Simulation summary

r2SCAN on r2SCAN+rVV10 geometries gives a surface Hf atom (bonded to 4 F and 4 O; 2.2 Å below the adsorbate-free surface's top heavy atom) beside intact adsorbed SiH2(NHtBu)2 on fluorinated monoclinic HfO2(-111), with 18.3 F per nm² (coverage 0.76 per nm²) (remark: the surface is metastable, as it has a lower form; a bond of the surface opens) a Bader charge of Hf (ground state) of 2.73 e.